| compound | space group | system | functional | remark | result |
|---|---|---|---|---|---|
| Ba2TiTe4 | I4/mmm, No. 139 | - | MACE-MPA-0 (machine-learned potential) | - | volume 36.6 Å³/atom |
| In3PAsSb | P3m1, No. 156 | - | PBEsol | - | density 5.402 g/cm³; mean distance to the nearest neighbour 2.626 Å; lattice constant a 4.355 Å; lattice constant c 10.71 Å; mean distance from the In site to its 4 nearest neighbours 2.673 Å |
| Ca2CrReO6 | Fm-3m, No. 225 | - | LDA (VWN) | doubtful | net magnetic moment 0.10 μB/atom |
| IrCoNiAl3 | P3m1, No. 156 | - | r²SCAN | - | density of states within about 0.2 eV of the Fermi level 0.271 states/eV per atom; spin polarisation near the Fermi level 53.73 %; largest spin moment on one atom 1.115 μB |
| SnC5 | P3m1, No. 156 | - | PBEsol | - | calculated band gap 0.00 eV |
| Ga3PAs2 | P3m1, No. 156 | - | PBE+D3(BJ) | - | bulk modulus 75 GPa |
| LaPd2P2 | I4/mmm, No. 139 | +1.2% isotropic strain within the (001) plane | rev-vdW-DF2 | - | density of states within about 0.2 eV of the Fermi level 0.296 states/eV per atom |
| CsSnCl3 (cesium tin chloride) | Pm-3m, No. 221 | lattice fixed to that of CsGeCl3 | PBEsol | - | bulk modulus 52 GPa |
| TiTaGe2 | R-3m, No. 166 | - | MACE-MPA-0 (machine-learned potential) | - | elastic constant C44 106.4 GPa; Poisson's ratio (Hill average) 0.314; longitudinal speed of sound in a polycrystal 4.990 km/s; transverse speed of sound in a polycrystal 2.600 km/s; elastic Debye temperature 334.9 K |
| MgZnO2 | R3m | +1.6% biaxial strain in the (0001) plane | PBE | - | lattice constant a 3.323 Å; lattice constant c 15.74 Å; density 4.029 g/cm³; mean distance to the nearest neighbour 2.002 Å; shortest distance from O to its first shell of neighbours 1.998 Å; longest distance from O to its first shell of neighbours 2.028 Å |
| Be4I5Br3 | P1 | -1.5% biaxial strain in the (001) plane, other dimensions held | HSE06@PBE | - | calculated band gap 5.26 eV |
| Hf2TiS6 | C2/m, No. 12 | +1% isotropic strain within the (001) plane | LAK | doubtful | mean electron effective mass 0.89 m_e |